DFT results

At the r2SCAN+D3(BJ) level, V<sub>3</sub>NbO<sub>10</sub> (Pm) (remark: doubtful) shows an electron effective mass of 1.65 m_e.
According to TASK, Ca4MgCdP2As2 (Cm) has an electron effective mass of 0.43 m_e.
According to DFT (r2SCAN), GaInBP<sub>3</sub> (Cm) (remark: doubtful) has an electron effective mass of 0.36 m_e.
According to DFT (r2SCAN), Sn<sub>3</sub>HfO<sub>8</sub> (P2) has an electron effective mass of 0.30 m_e.
At the PBEsol+D3(BJ) level, HgAg<sub>2</sub>GeTeS<sub>3</sub> (P1) shows an electron effective mass of 0.08 m_e.
At the DFT (r2SCAN) level, AgYS<sub>2</sub> (P-42<sub>1</sub>m) shows an electron effective mass of 0.48 m_e.
At the AK13 level, Mg<sub>2</sub>Ge<sub>3</sub>O<sub>8</sub> (C2/m) shows an electron effective mass of 0.48 m_e.
At the DFT (LDA) level, Ba<sub>4</sub>SbTe<sub>2</sub>Br (I4/mmm) (remark: doubtful) shows an electron effective mass of 0.36 m_e.
At the DFT (r2SCAN) level, In<sub>4</sub>ZnMg<sub>3</sub>As<sub>4</sub>Se<sub>4</sub> (R3m) shows an electron effective mass of 0.08 m_e.
According to vdW-DF2, Y<sub>2</sub>Cs<sub>2</sub>S<sub>3</sub>Te (P3m1) has an electron effective mass of 0.52 m_e.
According to r2SCAN+D4, Al<sub>2</sub>BaS<sub>4</sub> (I422) has an electron effective mass of 0.64 m_e.
At the DFT (r2SCAN) level, SnHgNa<sub>2</sub>Se<sub>4</sub> (I-4) shows an electron effective mass of 0.24 m_e.
According to DFT (r2SCAN), Zr<sub>2</sub>MnIn<sub>2</sub>S<sub>6</sub> (C2/m) (remark: not the ground state) has an electron effective mass of 0.66 m_e.
At the r2SCAN+rVV10 level, Hf<sub>3</sub>SiO<sub>8</sub> (Immm) shows an electron effective mass of 0.87 m_e.
At the DFT (r2SCAN) level, CuRb<sub>5</sub>Sb<sub>2</sub> (R-3m) shows an electron effective mass of 0.21 m_e.
According to hybrid DFT (HSE06), AlSc<sub>2</sub>N<sub>3</sub> (I4/mmm) has an electron effective mass of 0.27 m_e.